DFT results

crystal & symmetry & case & theory & remark & result \\
\hline
Mn2Ni3Si & P63/mmc & In substituting for Si, 1 in 6 & SOGGA & - & DOS near E$_{F}$ (about ±0.4 eV) 0.695 states/eV per atom; near-E$_{F}$ spin polarization -23.03 %; total spin moment m$_{s}$ of the cell 48.05 μ_B; largest atomic spin magnetic moment 3.474 μ_B \\
orthorhombic Ti$_{2}$Cr$_{2}$GaS$_{8}$ & No. 44 & - & HSE06 hybrid DFT & - & DOS near E$_{F}$ (about ±0.4 eV) 0.022 states/eV per atom; near-E$_{F}$ spin polarization 92.21 %; largest atomic spin magnetic moment 2.913 μ_B \\
cubic Mg$_{7}$Au & No. 225 & - & DFT-LDA & doubtful & DOS near E$_{F}$ (about ±0.4 eV) 0.489 states/eV per atom \\
monoclinic Sn$_{2}$SbTe$_{3}$Se & No. 5 & - & DFT (PBEsol) & - & DOS near E$_{F}$ (about ±0.4 eV) 0.366 states/eV per atom; mixing enthalpy with respect to Fdd2 Sn$_{2}$SbSe$_{4}$ and Fdd2 Sn$_{2}$SbTe$_{4}$ 14.94 meV per atom \\
ScAlInTe4 & Imma & - & DFT (PBEsol) & - & DOS near E$_{F}$ (about ±0.4 eV) 0.367 states/eV per atom; mixing enthalpy with respect to Imma ScIn$_{2}$Te$_{4}$ and Imma ScAl$_{2}$Te$_{4}$ 8.244 meV per atom \\
tetragonal MgMnAu$_{2}$ & No. 123 & substitutional Zn on the Mn site ($\mathrm{Zn_{Mn}}$), 1 of 8 replaced & DFT (PBEsol) & - & DOS near E$_{F}$ (about ±0.4 eV) 0.404 states/eV per atom; near-E$_{F}$ spin polarization -28.22 %; total spin moment m$_{s}$ of the cell 28.37 μ_B; largest atomic spin magnetic moment 3.929 μ_B \\
tetragonal BaNbAs & No. 129 & neutral O in an interstitial position ($\mathrm{O_{i}}$), 24-atom supercell & MS-PBEl & - & DOS near E$_{F}$ (about ±0.4 eV) 0.401 states/eV per atom \\
rhombohedral Ba$_{2}$CaBiO$_{6}$ & No. 148 & - & DFT (PBEsol) & - & DOS near E$_{F}$ (about ±0.4 eV) 0.823 states/eV per atom \\
monoclinic CaY$_{2}$ZrAs$_{4}$ & No. 10 & neutral vacant Ca site ($\mathrm{Vac_{Ca}}$), 32-atom supercell & r2SCAN meta-GGA & - & DOS near E$_{F}$ (about ±0.4 eV) 0.275 states/eV per atom \\
tetragonal TaVPd$_{2}$ & No. 99 & - & r2SCAN meta-GGA & doubtful: the cells may be in different spin or electronic states, so their differences needn't come from the stated change & DOS near E$_{F}$ (about ±0.4 eV) 0.675 states/eV per atom; mixing enthalpy with respect to P4/nmm TaPd and P4/nmm VPd 4.409 meV per atom \\
Mo12Ir2PtAl & Pmm2 & - & MS-PBEl & - & DOS near E$_{F}$ (about ±0.4 eV) 0.868 states/eV per atom \\
PdCu3 & P63/mmc & - & rev-vdW-DF2 & - & DOS near E$_{F}$ (about ±0.4 eV) 0.356 states/eV per atom \\
LaPt2Zn2 & I4/mmm & Ga substituting for Zn, 25% Ga & DFT (PBEsol) & - & DOS near E$_{F}$ (about ±0.4 eV) 0.493 states/eV per atom \\
orthorhombic Pd$_{4}$Pt$_{2}$Ge$_{3}$ & No. 38 & - & WC & - & DOS near E$_{F}$ (about ±0.4 eV) 0.242 states/eV per atom \\
tetragonal MgCuIn$_{4}$ & No. 140 & substitutional Ag on the Mg site ($\mathrm{Ag_{Mg}}$), 1 of 4 replaced & TM & doubtful & DOS near E$_{F}$ (about ±0.4 eV) 0.329 states/eV per atom \\
tetragonal CaYPd$_{5}$Si$_{2}$ & No. 123 & neutral interstitial Pd ($\mathrm{Pd_{i}}$), 36-atom supercell & r2SCAN+rVV10 & - & DOS near E$_{F}$ (about ±0.4 eV) 0.404 states/eV per atom \\
CaTi2Ir3 & P4/mmm & - & r2SCAN+SOC & doubtful & DOS near E$_{F}$ (about ±0.4 eV) 0.508 states/eV per atom \\
tetragonal Cu$_{2}$PSe$_{4}$ & No. 121 & substitutional Te on the Se site ($\mathrm{Te_{Se}}$), 1 of 20 replaced & HSE06 hybrid DFT & - & DOS near E$_{F}$ (about ±0.4 eV) 0.543 states/eV per atom \\
Y2Co3Ge & R-3m & neutral C interstitial, 24-atom cell & DFT (PBEsol) & doubtful: the cells may be in different spin or electronic states, so their differences needn't come from the stated change & DOS near E$_{F}$ (about ±0.4 eV) 0.922 states/eV per atom \\
cubic Ti$_{2}$Co & No. 227 & substitutional W on the Ti site ($\mathrm{W_{Ti}}$) (6-fold site), 1 of 16 replaced & DFT (PBEsol) & - & DOS near E$_{F}$ (about ±0.4 eV) 1.303 states/eV per atom \\
triclinic Fe$_{2}$Pd$_{5}$ & No. 2 & substitutional Al on the Fe site ($\mathrm{Al_{Fe}}$), 1 of 8 replaced & r2SCAN meta-GGA & - & DOS near E$_{F}$ (about ±0.4 eV) 0.609 states/eV per atom; near-E$_{F}$ spin polarization -55.05 %; total spin moment m$_{s}$ of the cell 28.63 μ_B; largest atomic spin magnetic moment 3.508 μ_B \\
β-LiPb & No. 221 & substitutional Ni on the Li site ($\mathrm{Ni_{Li}}$), doped with 6.25% nickel & r2SCAN meta-GGA & - & DOS near E$_{F}$ (about ±0.4 eV) 0.354 states/eV per atom \\
tetragonal Ca$_{2}$MgCu$_{4}$ & No. 140 & - & HSE06 hybrid DFT & - & DOS near E$_{F}$ (about ±0.4 eV) 0.380 states/eV per atom \\
trigonal AuAg$_{8}$In$_{3}$ & No. 156 & neutral In antisite on the Ag site ($\mathrm{In_{Ag}}$) (site 3 of 8), 48-atom supercell & HSE06 hybrid DFT & doubtful & DOS near E$_{F}$ (about ±0.4 eV) 0.213 states/eV per atom \\